## Li2TiF6 (space group P-31m, trigonal)
DFT-PBEsol results
elastic stiffness c33: 128.7 GPa
elastic stiffness c44: 42.75 GPa
Hill-averaged Poisson ratio: 0.237
longitudinal sound velocity vl (polycrystalline): 5.974 km/s
shear sound speed (polycrystalline): 3.509 km/s
Debye temperature from elastic wave velocities: 534.4 K